Computed values

We ran PBEsol on ordered Ti₃In₀.₅Ga₀.₅ (space group P-6m2) and found that its energy of formation is -0.2 eV per atom.
We ran r2SCAN on IrCuGa4 (space group P4/mmm) and found that its energy of formation is -0.3 eV per atom.
We ran AM05 on MgPb₂SnS₄ (space group C2/m) (remark: doubtful: it includes the strain energy of another functional's geometry) and found that its energy of formation is -0.6 eV per atom.
When In₂GaSe₃ (space group C2/m) is calculated with PET-OMat-S+D3(BJ) (machine-learned potential), the energy of formation is -0.5 eV per atom.